DFT results

[DFT-PBEsol] α-cristobalite SiO2(101) surface with 4.9 single silanol groups per nm², band of the rock of CH3 bonded to N (mixed with the rock of CH3 bonded to C; the lower in wavenumber of 2 such; 2 modes per cell) at the reacting site before the step O-Hf(NEtMe)(OH)2* + H2O → O-Hf(OH)3* + HNEtMe (earlier: Hf(NEtMe)4 binds at O-H and loses NEtMe as HNEtMe, then H2O replaces the grafted group's NEtMe with OH, releasing HNEtMe (twice)), slab model with a cell area of 1.6 nm² (remark: not checked against measurements): surface-normal component of the infrared intensity per cell = 4.4 km/mol
[DFT-PBEsol] β-Si3N4(0001) with surface densities of 6.0 nm⁻² for NH2 and 6.0 nm⁻² for NH, band of the antisymmetric C-H stretch of CH2 bonded to two C (mixed with the antisymmetric C-H stretch of CH3 bonded to C; one mode per cell) at the reacting site after the step N-H* + Si(nPr)(OMe)3 → N-Si(nPr)(OMe)2* + MeOH, slab model with a cell area of 1.5 nm² (remark: not checked against measurements; the product may have lower forms; rough, from few k-points): in-plane IR intensity per cell (x + y) = 1.7 km/mol
[rev-vdW-DF2] bare Mo(110), band of the skeletal bend at CH bonded to two C and three Mo (the 3rd highest in wavenumber of 5 such; one mode per cell) at the reacting site after the step Pt(MeCp)Me3 → Pt(MeCp)Me2* + Me*, 1.1 nm² cell (remark: not checked against measurements; other bonds also changed, which the equation doesn't show; the product may have lower forms): surface-normal component of the infrared intensity per cell = 0.6 km/mol
[DFT-PBEsol] bare monoclinic HfO2(-111), band of the antisymmetric deformation of CH3 bonded to Si (mixed with the umbrella of CH3 bonded to N; 4 modes per cell) at the reacting site after the step SiMe2(NMe2)2 → SiMe2(NMe2)* + NMe2*, 1.3 nm² cell (remark: not checked against measurements; the product may have lower forms; rough, from few k-points): in-plane IR intensity per cell (x + y) = 13 km/mol
[rev-vdW-DF2] otherwise H-covered Ge(001)-2×1, with its top layer of Si, band of the antisymmetric stretch of H bonded to two Si (one mode per cell) at the reacting site after the step Cl* + H* → HCl(g) (with both atoms from the first of two neighbouring top atoms that aren't dimerised (SiH-Cl and SiH-H); each site atom also has an outer H), 2.6 nm² cell (remark: not checked against measurements; the product may have lower forms): surface-normal component of the infrared intensity per cell = 1.0 km/mol
[DFT-PBEsol] Si(100)-(2×1):H with one H bonded to each Si of every dimer, band of the Si-H stretch of SiH bonded to three Si (4 modes per cell) at the reacting site after the step Si-H* + MoOCl4 → Si-MoOCl3* + HCl, slab model with a cell area of 1.2 nm² (remark: not checked against measurements; the product may have lower forms): surface-normal component of the infrared intensity per cell = 3.7 km/mol
[DFT-PBEsol] OH-terminated α-Al2O3(0001) with 15.3 bridging OH nm⁻², band of the bend of OH bonded to two Al (mixed with the bend of OH bonded to two Al and Hf; the 2nd highest in wavenumber of 3 such; 5 modes per cell) at the reacting site before the step O-H* + (O)2HfCl2* → (O)3HfCl* + HCl (earlier: HfCl4 binds at O-H and loses Cl as HCl, then the grafted group loses Cl as HCl to another O-H), slab model with a cell area of 1.4 nm² (remark: not checked against measurements; rough, from few k-points): in-plane IR intensity per cell (x + y) = 920 km/mol
[DFT-PBEsol] clean Pt(111) surface, band of the symmetric Pt-O stretch of O bonded to three Pt (one mode per cell) at the reacting site after the step MoO2Cl2 → MoOCl2* + O*, slab model with a cell area of 1.1 nm² (remark: not checked against measurements; the product may have lower forms): surface-normal component of the infrared intensity per cell = 1.2 km/mol
[r2SCAN+rVV10] a-InGaZnO4 (6.9 OH/nm²), band of the bend of OH bonded to Ga and In (the higher in wavenumber of 2 such; one mode per cell) at the reacting site before the step O-SiH3* + H2O → O-SiH2(OH)* + H2 (earlier: SiH3(NiPr2) binds at O-H and loses NiPr2 as HNiPr2), slab model with a cell area of 1.2 nm² (remark: not checked against measurements; one small patch, and a learned potential made the glass): surface-normal component of the infrared intensity per cell = 7.0 km/mol
[r2SCAN+rVV10] clean Ru(0001) surface, band of the antisymmetric deformation of CH3 bonded to three Ru (6 modes per cell) at the reacting site after the step AlMe2* → AlMe* + Me* (earlier: AlMe3 monomer dissociates at its bond to Me), slab model with a cell area of 1.0 nm² (remark: not checked against measurements; one Me had left the Al atom beforehand, which the equation doesn't show; the product may have lower forms): surface-normal component of the infrared intensity per cell = 0.3 km/mol
[DFT-PBEsol] clean W(110) surface, band of the W-C stretch of CH bonded to two C and W (mixed with the symmetric W-C stretch of CH bonded to two C and two W; C-C stretch of CH bonded to two C and W; the lower in wavenumber of 2 such; one mode per cell) at the reacting site after the step RuCp2 → Ru(C5H5)* + C5H5*, slab model with a cell area of 1.1 nm² (remark: not checked against measurements; the product may have lower forms): surface-normal component of the infrared intensity per cell = 0.0 km/mol